Simulation summary

At the LAK on r²SCAN geometries level, a Zn atom (bonded to 4 O; 3.28 Å from the defect) at interstitial H (charge +1; as a hydroxyl; nearest metals Ga at 2.3 Å, Ga at 2.6 Å, In at 2.8 Å, In at 3.1 Å and In at 3.1 Å) in amorphous InGaZnO4 (cooled at 3 K/ps) (remark: such values missed their lab check; a learned potential made the glass) shows a ⁶⁷Zn quadrupole coupling C_Q (eQV_zz/h) of 30.2 MHz.